{"compound": "Mg7Sc", "space_group": "Fm-3m", "method": "optPBE-vdW", "electronic DOS in a window of about ±0.4 eV centered on the Fermi energy [states/eV per atom]": 0.748}
{"compound": "RbMgCl3", "space_group": "Pm-3m", "method": "r2SCAN", "unit-cell parameter a [angstrom]": 5.005}
{"compound": "CuPtSrAs2", "space_group": "P4/nmm", "method": "PBEsol", "volume per atom [Å³/atom]": 19.0}
{"compound": "Ba5Au2Ga", "space_group": "I4/mcm", "system": "neutral Au-on-Ga antisite, 32-atom cell, from the pure elements", "method": "r2SCAN", "defect formation energy [eV]": -0.70}
{"compound": "Pd3PtSr2Si4", "space_group": "C222", "system": "neutral palladium vacancy (V_{Pd}) (4-fold site), 30-atom host supercell", "method": "SG4", "electronic DOS in a window of about ±0.4 eV centered on the Fermi energy [states/eV per atom]": 0.479}
{"compound": "SnRh6Mg5", "space_group": "Cmmm", "system": "(010)-oriented surface, 6.6 Å thick", "method": "HISS", "remark": "doubtful: it includes the strain energy of another functional's geometry", "surface energy γ [J/m²]": 1.79}
{"compound": "perovskite RuYO3", "system": "(001)-oriented surface, 7.7 Å thick", "method": "r2SCAN", "magnetic moment [μB/atom]": 0.47}
{"compound": "Cu2NiCoMoNb3", "space_group": "Pmm2", "method": "HSE06", "computed bandgap [eV]": 0.00}
{"compound": "MoTaSi", "space_group": "Pnma", "system": "(100)-oriented surface, 3.4 Å thick", "method": "PBEsol", "surface energy γ [J/m²]": 2.90}
{"compound": "Bi8PdZnRh2", "space_group": "I4/mmm", "method": "PBEsol", "Debye temperature (elastic) [K]": 171.8}
{"compound": "Pb6S2Se3Te", "space_group": "P-3m1", "system": "neutral Se vacancy (site 2 of 2), 36-atom cell, from the pure elements", "method": "optB88-vdW", "defect formation energy [eV]": 2.34}
{"compound": "Pt2FeTa", "space_group": "I4/mmm", "system": "(100)-oriented surface, 5.7 Å thick", "method": "r2SCAN", "surface energy γ [J/m²]": 2.65}
{"compound": "Hf2Ta2V3C7", "space_group": "R3m", "system": "N substituting for C (site 5 of 7), 14.3% N", "method": "PBEsol+DMFT", "largest persistent d-electron local moment in the paramagnet [Bohr magnetons]": 0.350, "maximum short-time (τ = 0) d-shell moment [Bohr magnetons]": 1.831}
{"compound": "BiSnIn", "space_group": "P3m1", "system": "(11-20)-oriented surface, 5.1 Å thick", "method": "PBEsol", "electronic DOS in a window of about ±0.2 eV centered on the Fermi energy [states/eV per atom]": 0.458}
{"compound": "Sr4IrRuO8", "space_group": "Cmmm", "method": "MS-B86bl", "remark": "doubtful: it includes the strain energy of another functional's geometry", "formation energy from the elements [eV per atom]": -1.89}
{"compound": "MnFe4Si7", "space_group": "C2/m", "system": "distant dopant pair", "method": "HSE06", "electronic DOS in a window of about ±0.4 eV centered on the Fermi energy [states/eV per atom]": 0.144, "spin polarisation near the Fermi level [%]": 25.92, "total spin moment per cell [Bohr magnetons]": 7.936, "maximum local spin moment [Bohr magnetons]": 3.891}
{"compound": "La6ZnBi2", "space_group": "P-62m", "system": "(10-10) surface, 7.5 Å film", "method": "HSE06", "electronic DOS in a window of about ±0.2 eV centered on the Fermi energy [states/eV per atom]": 1.359}
{"compound": "chalcopyrite AgGaSe2", "space_group": "I-42d", "system": "Cd substituting for Ag, 1 in 8", "method": "r2SCAN", "substitution energy [eV]": 0.31}
{"compound": "Ca3Mg4", "space_group": "P63/m", "system": "neutral Ca interstitial, 28-atom cell", "method": "r²SCAN+D3(BJ)-ATM", "electronic DOS in a window of about ±0.4 eV centered on the Fermi energy [states/eV per atom]": 0.707}
{"compound": "NiCo3B4", "space_group": "Cm", "method": "optPBE-vdW", "electronic DOS in a window of about ±0.4 eV centered on the Fermi energy [states/eV per atom]": 0.465, "excess enthalpy over a mechanical mixture of Cmcm CoB and Cmcm NiB [meV/atom]": -3.785}
{"compound": "Cu2Ba3Si4", "space_group": "C2/m", "system": "neutral silicon interstitial (Si_{i}), supercell size: 27 atoms, reference: pure elements", "method": "r²SCAN+rVV10", "remark": "doubtful: it includes the strain energy of another functional's geometry", "defect formation energy [eV]": 0.92}
{"compound": "Sc2Sb2Se3Te3", "space_group": "Cm", "system": "2D sheet, 1 monolayer", "method": "vdW-DF3-opt1", "remark": "doubtful: it includes the strain energy of another functional's geometry", "formation energy from the elements [eV per atom]": -0.69}
{"compound": "Sn2CuPdLa", "space_group": "P2_1/m", "system": "(010)-oriented surface, 8.9 Å thick", "method": "mBEEF", "remark": "doubtful: it includes the strain energy of another functional's geometry", "surface energy γ [J/m²]": 1.02}
{"compound": "L12 Ir3Ti", "system": "zirconium at the titanium position (Zr_{Ti}), on 1 of 8 sublattice sites", "method": "MS-PBEl", "electronic DOS in a window of about ±0.4 eV centered on the Fermi energy [states/eV per atom]": 0.715}